Simulation summary

Compound & Space group & System & Theory & Remark & Result \\
\hline
amorphous In-Zn oxide (In:Zn = 1:1) & - & O atom (bonded to 2 In and 2 Zn; 3.15 Å from the defect) at interstitial H (charge -1; as H on metal; nearest metals In at 1.7 Å, In at 1.9 Å, In at 2.7 Å, In at 2.8 Å and In at 3.4 Å) & r2SCAN & not checked against measurements; a learned potential made the glass; usually not the lowest form at this charge; without the cell's charged background, about 0.2 eV higher per unit of positive charge; with the core hole its sign may differ & O 1s XPS binding energy shift (initial-state approximation) referenced to the mean of all O sites in the defect-free film 0.36 eV; O 1s binding energy shift in the initial-state approximation, relative to the same atom without the defect 0.20 eV \\
F on O's site in amorphous In-Ga-Zn oxide (In:Ga:Zn = 1:1:2) & - & charge +1, as a fluoride ion, with F bonded to Zn at 2.07 Å, In at 2.09 Å, Zn at 2.48 Å & r2SCAN & a learned potential made the glass & highest defect-mode frequency in the harmonic, fixed-host approximation 397 cm⁻¹; QTAIM charge of that F atom -0.79 e \\
Rh(111) with adsorbed RhCl2 & - & - & rev-vdW-DF2 & this method missed its lab check & E_f [reference phases: Rh(s), HCl(g), H2(g)] -1.26 eV \\
MgCl2(10-14) & - & reaction Mg* + TMEDA(g) → Mg(TMEDA)* (TMEDA = tetramethylethylenediamine) at a top Mg atom (originally bonded to 5 Cl), 1.56 nm² cell & ωB97M-V//r²SCAN+rVV10 & not checked against measurements & ΔE_rxn for the ligand-uptake step -1.79 eV \\
diamond cubic Si & Fd-3m & Fe on Si's site, charge -1, 1 unpaired electron, no free-carrier scattering, 1e20 defects/cm³ & HSE06 (partly with r²SCAN force constants) + T-matrix and Boltzmann transport & the same calculation in r2SCAN missed its lab check on dopants that give free carriers; leaves out scattering by the defect's spin or reorientation; rough, as its electronic state depends on the k-points & mean inverse phonon lifetime at 1 THz from defect-induced force-constant changes alone 6.8 ns⁻¹; mean inverse phonon lifetime at 1.5 THz from defect-induced force-constant changes alone 130 ns⁻¹; mean inverse phonon lifetime at 2 THz from defect-induced force-constant changes alone 720 ns⁻¹; mean inverse phonon lifetime at 3 THz from defect-induced force-constant changes alone 85 ns⁻¹; mean inverse phonon lifetime at 4 THz from defect-induced force-constant changes alone 130 ns⁻¹; mean inverse phonon lifetime at 6 THz from defect-induced force-constant changes alone 110 ns⁻¹ \\
isolated neutral As–Cd atom pair & - & Φ = V/VC, with VC the bare-nucleus Coulomb repulsion, lowest electronic state found & scalar-relativistic r²SCAN & not checked against measurements & Coulomb screening function at an internuclear distance of 0.3 Å 0.127; Coulomb screening function at an internuclear distance of 0.35 Å 0.0997; Coulomb screening function at an internuclear distance of 0.4 Å 0.0804; Coulomb screening function at an internuclear distance of 0.45 Å 0.0643; Coulomb screening function at an internuclear distance of 0.5 Å 0.0509; Coulomb screening function at an internuclear distance of 0.6 Å 0.0334 \\
the gas-phase dissociative ionization e⁻ + SiH(OH)3 → Si(OH)3⁺ + H + 2 e⁻ & - & - & r²SCAN-D4//ωB97X-D3(BJ) & not checked against measurements & thermochemical onset at 0 K 10.74 eV \\
slab model of the orthorhombic Pca21 HfO2 (110) surface (free-standing, 8 cation layers) & - & polar c axis, 1 × (3 O → 2 N) per 36 Å² cell on each surface & LDA on r²SCAN+rVV10 geometries & not checked against measurements & surface energy (mean of both faces, relative to the crystal and free NH3 and H2O at 0 K) 3.89 J m-2; formation energy relative to bulk monoclinic P21/c and gas-phase NH3 and H2O at 0 K 1154.7 meV per cation; energy of the parent bulk crystal relative to the bulk monoclinic (P21/c) phase 48.6 meV per cation; ΔE_rxn for the bare film reacting with NH3 to release H2O, per 3 O exchanged for 2 N (negative = exothermic) 4.583 eV; abs(E_vac(top face) − E_vac(bottom face)) 0.01 eV \\